1. Ta(100) (Im-3m) grown on Fe2O3(01-12) (R-3c): r2SCAN+rVV10 (remark: this method failed a lab check: work of separation) interface separation energy 3.69 J m-2
2. P42/mbc SeO2(100) on P63/mmc MoSe2(0001): r2SCAN+rVV10 interface separation energy 0.182 J m-2, shortest nearest-neighbor distance across the interface 2.91 Å, interfacial dipole shift -0.0791 eV